Simulation summary

Si dangling-bond trap with three C back-bonds near the nitridated SiO2/4H-SiC interface on the polar faces, 0.7 Å into the 4H-SiC from interface 1, the Si face, (0001), of 4H-SiC against nitrided SiO2, total charge 0, reaction: Si-H + NH3 → Si-NH2 + H2 / HISS (remark: one path at one site in one model; an end point may not be fully relaxed; the path dips below its start; not checked against measurements) / EIS − [E(neutral passivated site) + E(NH3, gas)]: 1.03 eV